A Sn atom (in C6H18N3Sn; bonded to 3 N, and to 3 O of the surface) of the adsorbed product of the step O-H* + Sn(NMe2)4 → O-Sn(NMe2)3* + HNMe2 on surface-hydroxylated m-HfO2(001) (7.6 OH_br/nm²) (areal coverage of 0.95 per square nanometer) was studied in PBEsol ΔSCF on r2SCAN+rVV10 geometries (remark: its lab check passed, but had no case like this; its calibration, in a metal, may not carry over; the product may have lower forms), where its Sn 3d5/2 core-electron binding energy (CEBE) from the adsorbate-free substrate's vacuum level on a scale anchored to one measured line equals 490.86 eV.